HSE06 run on ilmenite-type ZnGeO3, +1.5% shear deformation between [0001] and [1-100] finished: theoretical bandgap energy = 4.41 eV
sX-LDA run on Cd3Be5S4Se4 in P3m1, external pressure of 8 GPa finished: theoretical bandgap energy = 1.17 eV